DFT results

* reaction RhF6* → RhF5* + F* on Si-terminated MnP-type RhSi(011) (axes b < a < c) precovered with 12.6 Si per nm², 1.58 nm² cell: RPBE//rev-vdW-DF2 (remark: the surface itself rearranges; the layer rearranges into a higher form than its reference, and a lower one may exist; the search may have missed a lower arrangement of the layer; no saddle was found on the path; further bonds break past the saddle) energy of the proposed path's top relative to the gas-phase reactant -6.51 eV
* reaction AlH3(N(CH3)3)* → AlH3* + N(CH3)3* on Al/Sc-terminated Al3Sc(111) precovered with 5.2 I per nm², 1.16 nm² cell: optB88-vdW//rev-vdW-DF2 (remark: the same calculation in rev-vdW-DF2 missed its lab check on clean surfaces' barriers; no saddle was found on the path) energy of the proposed path's top relative to the gas-phase reactant -0.03 eV, energy of the proposed path's top less that on the clean surface, both relative to the gas 0.84 eV
* dissociation SiH2Cl2* → SiHCl2* + H* on the mixed Ru/Si-terminated RuSi(110) surface (CsCl structure) precovered with 16.5 Ru atoms per nm², 0.97 nm² cell: r2SCAN+rVV10//rev-vdW-DF2 (remark: the same calculation in rev-vdW-DF2 missed its lab check on clean surfaces' barriers; the surface itself rearranges; the program warned about an electronic state; no saddle was found on the path; further bonds break past the saddle) energy of the proposed path's top relative to the gas-phase reactant -1.06 eV
* the reaction RuOF4* → RuOF3* + F* on Ru(0001) precovered with 4.9 C2H5 per nm², 1.02 nm² cell: optB88-vdW//rev-vdW-DF2 (remark: the same calculation in rev-vdW-DF2 missed its lab check on clean surfaces' barriers; the layer has a lower arrangement that the search missed; the layer rearranges into a higher form than its reference, and a lower one may exist; the search may have missed a lower arrangement of the layer; the barrier may be far too high, as the top wasn't joined to the reactant; any barrier to entering the layer is left out; no saddle, as the path falls straight to the products) energy of the proposed path's top relative to the gas-phase reactant -4.60 eV